r2SCANh run on Cu₂Al₂TeSe₃ [C2] finished: formation energy = -0.72 eV/atom